Simulation summary

Calculations on the reaction TiCl2* + H* → TiCl* + HCl* on Al-terminated Al3Ti(110) with r2SCAN+rVV10//rev-vdW-DF2 (remark: this method puts whole depositions too far uphill) yield a reaction energy for separately adsorbed reactants and products of 1.99 eV.
With PBE0-D3(BJ) on r2SCAN+rVV10 geometries, we obtain for the reaction In-O + H2O → In-OH + H-O of one molecule with one In-O bond in amorphous InGaZnO4 (at one 2.27 Å bond picked as typical, with the attacked In bonded to 6 O, and the leaving O to 2 Ga, 1 Zn and 1 In at angles of 95°, 96° and 96° to the bond) (remark: the same calculation in r2SCAN+rVV10 missed its lab check on reaction energies; a learned potential made the glass; other bonds change too; the search is unsure in glasses with a metal; the attacked bond doesn't fully break) an overall reaction energy from the free gas molecule and guest-free glass to the product (negative if downhill) of 0.82 eV.
With HSE06-D3(BJ)//r2SCAN+rVV10, we obtain for the reaction Co(CO)3(NO) → Co(CO)2(NO)* + CO on methylated a-SiO2 representing SiOCH, with surface densities of 2.8 nm⁻² for Si-CH3 and 1.4 nm⁻² for OH (1.45 nm² surface unit cell) (remark: not checked against measurements; its electronic state is in doubt; one patch of a glass that a learned potential made; the slab may have a lower form) an E(adsorbed products) − E(separated reactants) of 0.41 eV, an overall reaction energy, separated reactants to separated products of 0.84 eV and an energy of desorption of the volatile product of 0.42 eV.
With RPBE//rev-vdW-DF2, we obtain for the elementary step CHCHCHCHCC* + O* → CCHCHCHCC* + OH* on Mo(111) (remark: not checked against measurements) a reaction energy for separately adsorbed reactants and products of -0.12 eV.
With RPBE//rev-vdW-DF2, we obtain for the SiHBr3(a) → SiHBr2(a) + Br(a) step on the C49-TiSi2(021) slab terminated by Si (bulk cell with a < c < b) (remark: not checked against measurements) a reaction energy for separately adsorbed reactants and products of -0.89 eV.
With optB88-vdW//rev-vdW-DF2, we obtain for the elementary step CH2CHCH(CH2)O* + O* → CH2CH(O)CHCH* + OH* on Ir(111) (remark: not checked against measurements) a reaction energy for separately adsorbed reactants and products of 0.43 eV.
With optB88-vdW//rev-vdW-DF2, we obtain for SiH2Cl* dissociation to SiH2* + Cl* on Si-terminated IrSi(011) (cell axes ordered b < a < c) (remark: not checked against measurements) a reaction energy for separately adsorbed reactants and products of -0.31 eV.
With optB88-vdW//r2SCAN+rVV10, we obtain for the reaction Hf(NMe2)4 → C8H23HfN4* + H* (by C-H scission; Hf(NMe2)4 = tetrakis(dimethylamido)hafnium) at a full inhibitor layer of methanesulfonic acid (bound by MeSO3H → CH3SO3* + ½ H2; 5.4 per nm²), less one molecule per cell, on Cu (111), bare (1.48 nm² surface unit cell) (remark: not checked against measurements; the inhibitors move aside, over an unknown barrier; the reference layer relaxed to a lower form) an E(adsorbed products) − E(separated reactants) of -2.00 eV.